Computed values

Crystal & Space group & System & Functional & Result \\
\hline
MnScSi & P$\bar{6}$2m & - & PBEsol & mean density of states in a window of roughly ±0.4 eV centred on E$_F$ 0.628 states/eV per atom; spin polarization around the Fermi energy -25.26 %; highest spin moment of any atom 2.126 Bohr magnetons \\
NbS2 & - & neutral S vacancy in a sheet, 36-atom cell & PBEsol & E$_{vac}$ − E$_F$ 5.85 eV \\